Computed values

tetragonal PSiTa₄ (space group P4/mcc, #124); PBEsol; logarithmic mean energy of the phonons that couple: 15.3 meV; London penetration depth without defects: 63 nm; coherence length without defects: 91 nm; spread of the superconducting gap over the Fermi surface: 58 %; product of λ and the phonons' mean square energy: 257 meV²
trigonal NaOsAlH₆ (sodium osmium aluminum hydride) (space group P312, #149); r²SCAN, static, by perturbation theory; powder-averaged static d: 4.19 pm/V; largest static d for like polarisations: 6.08 pm/V
cubic Tl₃AlF₆ (thallium aluminum fluoride) (space group Fm-3m, #225); HSE06; magnetic moment: 0.00 μB per atom
CsAsTeO6 (space group P312); Boltzmann equation in r²SCAN; share of the lattice thermal conductivity that is tunnelling between modes at 300 K by the Boltzmann equation in r2SCAN: 2 %; mean lattice thermal conductivity in r2SCAN at 300 K: 6.28 W/(m K); ratio of the best direction's lattice thermal conductivity to the worst's at 300 K by the Boltzmann equation in r2SCAN: 7.20; lattice thermal conductivity in its worst direction at 300 K by the Boltzmann equation in r2SCAN: 1.22 W/(m K); mean width of the phonons, as a share of their frequency, at 300 K by the Boltzmann equation in r2SCAN: 1.1 %
trigonal CaBe₂P₂ (calcium beryllium phosphide) (space group P-3m1, #164); r2SCAN; electron effective mass: 0.45 electron masses
NO2ClF2 (space group P1); r²SCAN+D4; formation energy: -0.48 eV per atom
tetragonal KRh₂P₂ (potassium rhodium phosphide) (space group I4/mmm, #139), wavelength: 633, thickness: 10; r²SCAN+rVV10; chroma C*: 11; share of sunlight that a flat surface absorbs: 60 %; transmittance of daylight through a film 10 nm thick: 41 %; width of the hyperbolic range of photon energy: 0.22 eV; contrast of the reflectance between polarisations at 633 nm: 2 points
trigonal Cs₃AuI₂ (cesium gold iodide) (space group P-3m1, #164); r2SCAN; magnetic moment: 0.00 μB per atom